Computed values

Task: estimate the r2SCAN result for the Ta_i defect in monoclinic HfO2 (most stable configuration on the diffusion path) (remark: a rival form or path lies close; not checked against measurements).
Answer: charge-state +2 relaxation volume, Fermi level pinned to the valence band edge 15.2 Å3 and relaxation volume for q = +2, EF at the CBM 17.0 Å3

Q: What does PW6B95-D3(BJ)//ωB97X-D3(BJ) give for the ligand redistribution RhF6(g) + Al(CH3)3(g) → Rh(CH3)F5(g) + Al(CH3)2F(g) (remark: not checked against measurements; a species has a lower, rearranged form; a species is a high-lying quartet, not what would really form)?
A: The ΔH of reaction at 298 K is -280.0 kJ/mol.

Q: What does LAK + Landauer transport give for the Σ3 (33-2)/(-1 -1 14)[1-10] asymmetric tilt grain boundary in bcc Mo (remark: the same calculation in r2SCAN missed its lab check)?
A: The area-normalized resistance is 0.897 fΩ m², the average electron reflection coefficient, incident from the (33-2) grain is 50.6 %, the average electron reflection coefficient, incident from the (-1 -1 14) grain is 52.1 % and the Landauer conductance per unit cross-sectional area is 0.5723 ×10¹⁵ S/m².

Q: What does B2GP-PLYP-D3(BJ)//ωB97X-D3(BJ) give for the gas-phase dissociation CoCp(N2) → Co(N2) + Cp (remark: not checked against measurements; a ground state's spin is unsure)?
A: The bond dissociation energy D_0 is 3.91 eV.

Q: What does ωB97M-V//ωB97X-D3(BJ) give for the gas-phase fragmentation of precursor ion [CH3CHF2]⁺ to rearranged product ion [CHF2CH2]⁺ by neutral loss of H (parent molecule: 1,1-difluoroethane) (remark: not checked against measurements)?
A: The energy change on dissociation at 0 K is 0.36 eV.

Task: estimate the r2SCAN+SOC + Boltzmann transport with a constant mean free path result for Pd2SrGe2 [I4/mmm] (geometry optimized at the r²SCAN level) (remark: not checked against measurements).
Answer: transverse orbital magnetoresistance ratio averaged over three axes for field times mean free path of 100 T nm 1.2 %, transverse orbital magnetoresistance ratio averaged over three axes for field times mean free path of 1000 T nm 35 %, orbital Δρ/ρ (B ∥ I, three-axis average, Bℓ = 100 T nm) 0.66 % and orbital Δρ/ρ (B ∥ I, three-axis average, Bℓ = 1000 T nm) 16 %

Task: estimate the rev-vdW-DF2 result for the Al(N(CH3)2)2F surface species on the Al-terminated (110) facet of Al3Ta.
Answer: length of the Al–F bond in the adsorbed state 1.85 Å

Q: What does HSE06 give for the Na_Si defect in β-Si3N4 [P6_3/m] (q = -3) (remark: its small supercell probably lowers the symmetry)?
A: The separation between the sodium atom and each of its 2 nearest nitrogen atoms is 2.05 Å, the force constant k of the Na–N stretch (2 nearest N atoms) is 8.6 eV/Å², the 3rd to 4th shortest Na–N interatomic distance is 2.07 Å and the spring constant for stretching between sodium and the 3rd to 4th closest nitrogen atoms is 7.8 eV/Å².

Task: estimate the r2SCAN-D4//ωB97X-D3(BJ) result for the reactant complex of the gas-phase reaction Ru(tmm)(CO)2 + HOSiH2OSiH2OH → RuH(OSiH2OSiH2OH)(tmm)(CO)2 (singlet; second reactant: a molecular model of a pair of neighbouring silanols; surface modeled: silica; tmm: trimethylenemethane) (remark: not checked against measurements).
Answer: 298 K enthalpy referenced to the isolated reactants -124.9 kJ/mol

Q: What does transition-state theory on ωB97M-V//r2SCAN+rVV10 give for the reaction OH* + PhCOOH → C7H5O2* + H2O (PhCOOH = benzoic acid) on OH-terminated amorphous Al2O3 (7.2 OH nm⁻²) (1.11 nm² slab cell, gas phase at 10 Pa) (remark: r2SCAN+rVV10 missed its lab check on sticking probabilities; a lower path may exist; an unconfirmed saddle; includes a surface proton's move; one patch of a glass that a learned potential made; the slab has a lower form; with estimated vibrations)?
A: The Arrhenius activation energy for reaction from the adsorbed state (250 °C) is 0.49 eV and the log k (base 10, k in s⁻¹) for the surface reaction from the adsorbed state at 250 °C is 8.9.

Task: estimate the harmonic transition-state theory on rev-vdW-DF2 result for the reaction CH3C(CH)CH3* → CH3C(CH)CH2* + H* on Si-terminated hexagonal MoSi2(10-11) (remark: this method missed its lab check on barriers; the barrier may be too low, as DFT didn't follow the whole path).
Answer: log10(kf/s⁻¹) at 200 °C 3.0, log10(kf/s⁻¹) at 300 °C 4.7, log10(kf/s⁻¹) at 400 °C 6.0 and log₁₀(k_−1/s⁻¹), reverse step, per site with θ = 1 for each reacting adsorbate, T = 300 °C 1.6

Q: What does LAK ΔSCF on r2SCAN geometries give for an O atom (neighbours Zn at 1.87 Å (which has 4 O), Ga at 1.97 Å (5 O), In at 2.13 Å (6 O), In at 2.34 Å (7 O)) in amorphous In-Ga-Zn oxide (In:Ga:Zn = 3:1:2) (defect-free, quenched sample 6) (remark: not checked against measurements; a learned potential made the glass)?
A: The XPS chemical shift ΔEb of the O 1s level relative to its mean in the defect-free film is 0.18 eV.

Task: estimate the r2SCAN ΔSCF result for the O_i-P_Ge complex in alpha-Ge (at the measured lattice, charge +1, atom: Ge with 1 O at 1.84 Å and 3 Ge at 2.42 to 2.43 Å, 1.8 Å from the defect) (remark: such values missed their lab check; one k-point can split like atoms by about 0.3 eV; it made Ge-O's shifts about four times too small).
Answer: Ge 2p XPS chemical shift relative to the defect-free host 0.76 eV

Q: What does r2SCAN+rVV10 give for the reaction O-H* + Ru(cymene)(chd) → O-Ru(chd)(cymene·H)* (Ru(cymene)(chd) = (1,3-cyclohexadiene)(p-cymene)ruthenium) at a full inhibitor layer of bis(dimethylamino)dimethylsilane (bound by SiMe2(NMe2)2 + H* → SiC4H12N* + C2H7N; 0.7 per nm²) on methylated amorphous SiO2 with 2.8 Si-CH3/nm² and 1.4 OH/nm² (model of SiOCH) (slab cell with a surface area of 1.45 nm²) (remark: an unconfirmed saddle; one patch of a glass that a learned potential made; the slab may have a lower form)?
A: The H–C distance between the reacting atoms in the transition state is 1.38 Å, the Ru–O distance between the reacting atoms in the transition state is 2.13 Å, the O–H distance between the reacting atoms in the transition state is 1.25 Å and the Ru–C distance between the reacting atoms in the transition state is 3.25 Å.

Task: estimate the r2SCAN result for an In atom (neighbours O at 2.08, 2.11, 2.21 and 2.39 Å; H at 1.80 Å; nearest metal Ga at 3.29 Å; 1.8 Å from the defect) at interstitial H (charge -1; as H on metal; nearest metals In at 1.8 Å, In at 2.7 Å, In at 2.7 Å, In at 3.1 Å and In at 3.1 Å) in a-In–Ga–Zn–O with cation ratio In:Ga:Zn = 10:1:1 (remark: not checked against measurements; a learned potential made the glass; usually not the lowest form at this charge; without the cell's charged background, about 0.2 eV higher per unit of positive charge; with the core hole its sign may differ).
Answer: initial-state chemical shift of the In 1s binding energy from its mean in the defect-free film 0.14 eV and initial-state ΔBE(In 1s) vs. the same atom without the defect -0.51 eV

Q: What does ωB97M-V//ωB97X-D3(BJ) give for the gas-phase dissociative electron attachment e⁻ + SF → S + F⁻ (remark: not checked against measurements)?
A: The thermochemical threshold Eth(0 K) is 0.41 eV.

Q: What does B2GP-PLYP-D3(BJ)//ωB97X-D3(BJ) give for the gas-phase dissociative ionization e⁻ + GaMe2(vinyl) → GaMe2 + C2H3⁺ + 2 e⁻ (remark: not checked against measurements)?
A: The thermochemical threshold Eth(0 K) is 12.21 eV.

Q: What does HSE06-D3(BJ)//r2SCAN+rVV10 give for the reaction Sn* + F* + Sn(acac)2(g) → Sn(acac)* + SnF(acac)(g) at a top Sn atom (originally bonded to 5 O and 1 F) on fluorinated rutile SnO2(110) (9.3 F/nm²) (A = 1.29 nm² per surface cell) (remark: not checked against measurements; sensitive to the slab's thickness)?
A: The ligand uptake energy (negative = exothermic) is -0.18 eV.

Task: estimate the r2SCAN result for an In atom (bonded to 5 O; 1.81 Å from the defect) at an O vacancy (charge +2; the missing O was bonded to 4 In; nearest metals In at 1.8 Å, In at 2.3 Å, In at 2.7 Å, In at 2.7 Å and In at 3.4 Å) in non-crystalline In-Zn oxide of metal composition In:Zn = 1:1 (remark: not checked against measurements; a learned potential made the glass; the structure isn't a minimum in HSE06; includes a lasting rearrangement of the glass; without the cell's charged background, about 0.2 eV higher per unit of positive charge; with the core hole its sign may differ).
Answer: initial-state chemical shift of the In 1s binding energy from its mean in the defect-free film 0.34 eV and initial-state ΔBE(In 1s) vs. the same atom without the defect -0.23 eV

Task: estimate the r2SCAN result for InP (F-43m) with Se on 6.25% of the P sites (1.2×10²¹ cm⁻³) (periodic array of neutral dopants, at the undoped r2SCAN+rVV10 lattice, no spin-orbit coupling) (remark: the same calculation in HSE06 missed its lab check).
Answer: calculated dopant-induced band-gap change ΔEg between host-derived band edges -0.032 eV

Task: estimate the binary-encounter-Bethe (BEB) theory on Hartree-Fock orbitals with an ωB97M-V threshold result for gaseous BH(OtBu) (name: (tert-butoxo)hydridoboron) (remark: not checked against measurements).
Answer: maximum total electron-impact ionization cross section 13.8 Å² and electron ionization (EI) cross-section peak energy 78 eV

Q: What does rev-vdW-DF2//r2SCAN+rVV10 give for the reaction Ge2H6(g) → Ge2H5* + H* (dissociative adsorption) at the two atoms of one dimer (bare Si and bare Si) on bare Si(001)-2×1 surface (lateral cell area of 2.36 nm²) (remark: not checked against measurements)?
A: The E_ads before reaction (negative = bound) is -0.68 eV and the energy of the product relative to the separated reactants is -2.55 eV.

Task: estimate the DD-PBE0 on HSE06 geometries result for the Co_Ga defect in monoclinic Ga2O3 (q = -1, S = 3/2, 6-fold coordinated Ga site with a mean O–Ga distance of 2.00 Å, approximate Cs symmetry).
Answer: summed spin population Σρ(Co) 2.75 electrons, summed spin population Σρ(Ga) 0.01 electrons and summed spin population Σρ(O) 0.24 electrons

Q: What does r2SCAN give for interstitial O in amorphous InGaZnO4 of low density (5.24 g/cm³) (at a site where it rests at charge 0 as a peroxide ion, with O bonded to Zn at 2.11 Å, In at 2.21 Å, and O bonded to Ga at 1.90 Å, In at 2.25 Å) (remark: a learned potential made the glass; not checked against measurements, and a related check on crystals missed; one site in one model)?
A: The transition level ε(0/2-) measured from the VBM is 0.40 eV.

Q: What does rev-vdW-DF2 give for decomposition of surface-bound CHCHCHCHC to CHCHCHC* and CH* on Ru/Si-terminated CsCl-type RuSi (110)?
A: The dTS(C–C) of the breaking bond is 1.98 Å, the abs(ν_imag) at the TS, rigid slab is 256 1/cm, the q_ads(TS), net Bader charge is -2.01 e and the zero-point energy contribution to the forward activation barrier is -0.08 eV.

Task: estimate the ωB97M-V//ωB97X-D3(BJ) result for gaseous TiCp (name: (cyclopentadienyl)titanium) (remark: not checked against measurements; a ground state's spin is unsure).
Answer: ionisation energy (vertical) 5.48 eV, adiabatic ionization energy (AIE) 5.41 eV, EA_vert 0.45 eV, electron affinity (adiabatic) 0.54 eV and VDE (anion) 0.56 eV

Task: estimate the HSE06 on r2SCAN geometries result for an In atom (bonded to 6 O; 3.72 Å from the defect) at an O vacancy holding one H (charge +1; as H on metal; the missing O was bonded to 3 In; nearest metals In at 2.0 Å, In at 2.2 Å, In at 2.5 Å, In at 3.2 Å and In at 3.7 Å) in amorphous In2O3 (remark: such values missed their lab check, which had only other elements; a learned potential made the glass).
Answer: C_Q (e²qQ/h) of ¹¹⁵In 356 MHz

Task: estimate the dielectric-dependent range-separated hybrid r2SCAN result for Sc_Mo defect in a free-standing 2H-MoS2 monolayer (remark: such values missed their lab check).
Answer: transition level ε(+/0) measured from the VBM 0.27 eV, transition level ε(+/0) measured down from the CBM 2.48 eV, defect level ε(+1/0) with respect to the vacuum level -6.38 eV, transition level ε(0/-) measured from the VBM 1.29 eV, transition level ε(0/-) measured down from the CBM 1.46 eV and defect level ε(0/-1) with respect to the vacuum level -5.36 eV

Task: estimate the rev-vdW-DF2 result for the reaction SiCl3I* → SiCl2I* + Cl* on Ni/Si-terminated NiSi(111) (remark: not checked against measurements).
Answer: ΔEr (each adsorbed species calculated separately) -1.64 eV

Task: estimate the r2SCAN result for an In atom (neighbours O at 2.10, 2.14, 2.17, 2.25, 2.25 and 2.33 Å; nearest metal Ga at 3.07 Å; 4.38 Å from the defect) at an O vacancy (charge +1; the missing O was bonded to 3 In and 1 Zn; nearest metals In at 1.4 Å, In at 2.5 Å, In at 2.6 Å, Zn at 2.6 Å and Zn at 3.6 Å) in a-In–Ga–Zn–O with cation ratio In:Ga:Zn = 2:1:1 (remark: a learned potential made the glass; it may ionize in a larger cell; this form is never the stable one in HSE06).
Answer: s-projected atomic spin population (PAW sphere) 0.006 electrons, α minus β p-electron population in the atom's PAW sphere 0.002 electrons and net spin of d character in the atom's projector augmented-wave sphere 0.000 electrons

Q: What does PBEsol give for the Al adatom on Al-terminated D513 Ni2Al3(10-10) (non-reconstructed surface, lowest-γ termination) (remark: the same calculation in r2SCAN missed its lab check on pure metals' adatoms)?
A: The migration energy along [010] is 0.57 eV, the Em along [010] (from the lowest metastable state on the path) is 0.51 eV and the migration barrier across [010] is 0.58 eV.

Q: What does rev-vdW-DF2 give for an adlayer of cod on Si-terminated PtSi(011) (axes b < a < c) (1.58 nm² cell, cod: 1,5-cyclooctadiene) (remark: a forced packing, past saturation)?
A: The work function for an areal density of 3.8 adsorbates per nm² is 4.00 eV and the Bader net charge per adsorbed species (mean) at 3.8/nm² is -0.83 e.